Simulation summary

a shorted capacitor of polar (Pca21) Hf0.5Zr0.5O2 (001) between W(110) electrodes, 6 cation planes thick, ordered alloy, bcc W strained to fit the film, abrupt single-domain model, polarization counted from cubic fluorite by PBEsol with a finer k-mesh on r2SCAN+rVV10 geometries (remark: the same calculation in HSE06 missed its lab check; the film is so thin that its interfaces distort its middle) => Schottky barrier for electrons Φ_Bn (P away from the contact) 1.35 eV, conduction-band offset from the electrode Fermi level (P toward the interface) 1.57 eV, p-type SBH (polarization away from the interface) 2.73 eV, Schottky barrier for holes Φ_Bp (P toward the contact) 2.51 eV
tetragonal P4mm PbTiO3(001) ferroelectric capacitor with Pt(001) electrodes under short-circuit boundary conditions, 17 cation planes thick, ending in PbO, fcc Pt strained to fit the film, abrupt single-domain model, with Sr in place of all the outermost cations at its top interface, polarized away from the top interface by HSE06 band edges on the r2SCAN+rVV10 line-up (remark: this method missed its lab check) => Schottky barrier for electrons Φ_Bn (P away from the contact) 2.11 eV, conduction-band offset from the electrode Fermi level (P toward the interface) 1.35 eV, p-type SBH (polarization away from the interface) 0.81 eV, Schottky barrier for holes Φ_Bp (P toward the contact) 1.57 eV
a shorted capacitor of tetragonal (P4mm) PbTiO3 (001) between RuO2-ended SrRuO3(001) electrodes, 9 cation planes thick, ending in PbO, cubic perovskite SrRuO3 strained to fit the film, abrupt single-domain model by spin-polarized r2SCAN+rVV10 on geometries relaxed without spin (remark: the same calculation in HSE06 missed its lab check; the film is so thin that its interfaces distort its middle) => Schottky barrier for electrons Φ_Bn (P away from the contact) 0.94 eV, conduction-band offset from the electrode Fermi level (P toward the interface) 0.39 eV, p-type SBH (polarization away from the interface) 0.94 eV, Schottky barrier for holes Φ_Bp (P toward the contact) 1.49 eV
P4mm BaTiO3(001) ferroelectric capacitor with RuO2-terminated SrRuO3(001) top and bottom electrodes in short circuit, 9 cation planes thick, ending in BaO, cubic perovskite SrRuO3 strained to fit the film, abrupt single-domain model, polarity named as it started by RPBE on r2SCAN+rVV10 geometries (remark: the same calculation in HSE06 missed its lab check; the film is so thin that its interfaces distort its middle; the film lost most of its polarization as it relaxed) => Schottky barrier for electrons Φ_Bn (P away from the contact) 0.53 eV, conduction-band offset from the electrode Fermi level (P toward the interface) 0.46 eV, p-type SBH (polarization away from the interface) 1.34 eV, Schottky barrier for holes Φ_Bp (P toward the contact) 1.40 eV
orthorhombic (Pca2_1) Hf0.5Zr0.5O2(111) ferroelectric capacitor with Ru(0001) electrodes at zero bias, 6 cation planes thick, ordered alloy, hcp Ru strained to fit the film, abrupt single-domain model, polarization counted from cubic fluorite, with 1/2 O removed and 1/2 F added for each outermost cation at its top interface, polarized toward the top interface by PBEsol on r2SCAN+rVV10 geometries (remark: the same calculation in HSE06 missed its lab check) => Schottky barrier for electrons Φ_Bn (P away from the contact) 1.52 eV, conduction-band offset from the electrode Fermi level (P toward the interface) 1.61 eV, p-type SBH (polarization away from the interface) 2.47 eV, Schottky barrier for holes Φ_Bp (P toward the contact) 2.38 eV